Computed values

Formula & Case & Theory & Remark & ¹⁷O quadrupole coupling C_Q (eQV_zz/h) [MHz] & Asymmetry parameter of the nuclear quadrupole interaction \\
\hline
a-InGaZnO$_{4}$ cooled at a rate of 3 × 10¹² K/s & O atom (bonded to 2 Ga and 1 Zn; 3.72 Å from the defect) at an O vacancy holding one H (charge -1; as H on metal; the missing O was bonded to 1 In, 1 Ga and 1 Zn; nearest metals In at 1.7 Å, Ga at 1.8 Å, Zn at 2.1 Å, Zn at 2.8 Å and Ga at 3.1 Å) & r2SCAN & such values missed their lab check; a learned potential made the glass; metals trap two of the electrons, and in HSE06 such forms are almost never as stable as charge +1 & 4.67 & 0.45 \\